Computed values

An O atom (bonded to 2 Ga and 1 Zn; 2.91 Å from the defect) at an O vacancy (charge 0; the missing O was bonded to 2 Ga and 1 Zn; nearest metals Ga at 1.5 Å, Ga at 1.6 Å, Zn at 1.9 Å, Zn at 3.1 Å and Ga at 3.7 Å) in InGaZnO4 (amorphous, low density, 5.24 g/cm³) was studied in DFT (r2SCAN) (remark: not checked against measurements; a learned potential made the glass; with the core hole its sign may differ), where its initial-state ΔBE(O 1s) vs. the O mean in the defect-free film equals 0.13 eV and its initial-state oxygen 1s core-electron binding energy minus that of the same atom without the defect equals -0.22 eV.